Simulation summary

Compound; Case; Theory; Remark; Result
amorphous SiO2 with 4.1 OH per nm², carrying the product of O-H* + Ru(acac)2(CO)2 → O-Ru(acac)(CO)2* + Hacac; reaction Ru(acac)(CO)2* + H2 → RuH(CO)2* + Hacac, 1.45 nm² cell; ωB97M-V//r2SCAN+rVV10; "not checked against measurements; one patch of a glass that a learned potential made; the precursor's own reaction is doubtful; the slab has a lower form"; "activation barrier (from the adsorbed state) 0.97 eV; transition-state energy (relative to the separated reactants) 0.17 eV; reaction energy (from the separated reactants to the adsorbed products) -0.97 eV; reaction energy (from the separated reactants to the separated products) 0.71 eV; reaction energy (from the separated reactants to the separated products, with the surface annealed) 0.45 eV; desorption energy of the gaseous product 1.68 eV"
surface-hydroxylated (-111)-oriented monoclinic HfO2 carrying 2.3 terminally bound and 2.3 bridged OH per nm²; reaction O-H* + HfCp(NMe2)3 → O-Hf(C5H5)(NMe2)2* + HNMe2 (HfCp(NMe2)3 = (cyclopentadienyl)tris(dimethylamido)hafnium), 1.31 nm² cell; r2SCAN+rVV10; -; length of the new Hf-O bond in the product 2.04 Å
W(110) (clean surface); "H2O adsorbed on a full inhibitor layer of trimethoxy(phenyl)silane (bound by SiPh(OMe)3 → SiC9H13O3* + ½ H2; 1.3 per nm²), 1.48 nm² cell"; r2SCAN+rVV10; "this method missed its lab check on layers' densities and losses; includes a rearrangement of the surface; some of the layer's molecules broke further as it was packed"; molecular adsorption energy (negative if bound) -0.92 eV
bare Cu(111); "reaction Rh(acac)3 → C15H20O6Rh* + H* (by C-H scission; Rh(acac)3 = tris(acetylacetonato)rhodium), 1.48 nm² cell"; optB88-vdW//r2SCAN+rVV10; r2SCAN+rVV10 missed its lab check on barriers; transition-state energy (relative to the separated reactants) 0.22 eV
bare (100) face of TiN; "Mo(CO)6 adsorbed on a full inhibitor layer of 1,2,4-triazole (bound by triazole → C2H2N3* + ½ H2; 5.6 per nm²), less one molecule per cell,, 1.78 nm² cell"; transition-state theory on rev-vdW-DF2//r2SCAN+rVV10; "not checked against measurements; with estimated vibrations"; "Arrhenius activation energy of molecular desorption (250 °C) 0.55 eV; log10 of the rate constant of molecular desorption in s⁻¹ (150 °C) 9.8; log10 of the rate constant of molecular desorption in s⁻¹ (250 °C) 11.1; log10 of the rate constant of molecular desorption in s⁻¹ (350 °C) 12.0"
Ru(0001) (clean surface); "reaction C8H10N* + H2O → PhNMe2 + OH* at a full inhibitor layer of N,N-dimethylaniline (bound by PhNMe2 → C8H10N* + ½ H2; 1.9 per nm²), 1.57 nm² cell"; r2SCAN+rVV10; this method missed its lab check on layers' densities and losses; "reaction energy (from the separated reactants to the adsorbed products) -0.67 eV; reaction energy (from the separated reactants to the separated products) 1.49 eV; desorption energy of the gaseous product 2.16 eV"